DFT results

transition-state theory on optB88-vdW//r²SCAN+rVV10 run on bare ruthenium(0001), bis(ethylcyclopentadienyl)ruthenium adsorbed on a full inhibitor layer of pentanenitrile (bound by BuCN → C5H8N* + ½ H2; 2.5 per nm²), 1.57 nm² cell, gas at 10 Pa (remark: not checked against measurements; with estimated vibrations) finished: lg θeq for molecular adsorption at 250 °C, with no reactions considered = -5.0
transition-state theory on HSE06-D3(BJ)//r²SCAN+rVV10 run on amorphous SiO2 surface bearing 4.1 OH groups per nm², tricarbonyl(1,3-cyclohexadiene)ruthenium adsorbed on a full inhibitor layer of butylphosphonic acid (bound by BuPO3H2 + OH* → PC4H10O3* + H2O; 3.4 per nm²), 1.45 nm² cell, gas at 10 Pa (remark: not checked against measurements; one patch of a glass that a learned potential made; the slab has a lower form; with estimated vibrations) finished: lg θeq for molecular adsorption at 250 °C, with no reactions considered = -8.8
transition-state theory on rev-vdW-DF2//r²SCAN+rVV10 run on bare tungsten(110), tetrakis(dimethylamido)hafnium adsorbed on a full inhibitor layer of 1,3-dimethylimidazol-2-ylidene (bound by IMe → C5H7N2* + ½ H2; 3.4 per nm²), less one molecule per cell,, 1.48 nm² cell, gas at 10 Pa (remark: not checked against measurements; with estimated vibrations) finished: lg θeq for molecular adsorption at 250 °C, with no reactions considered = -7.9
transition-state theory on ωB97M-V//r²SCAN+rVV10 run on amorphous Si3N4 film surface with NH2 and NH site densities of 4.3 and 4.3 nm⁻², respectively, tricarbonyl(cycloheptatriene)molybdenum adsorbed on a full inhibitor layer of acetic acid (bound by AcOH + NH2* → C2H3O2* + NH3; 4.3 per nm²), less one molecule per cell,, 1.16 nm² cell, gas at 10 Pa (remark: not checked against measurements; one patch of a glass that a learned potential made; the slab has a lower form; with estimated vibrations) finished: lg θeq for molecular adsorption at 250 °C, with no reactions considered = -5.7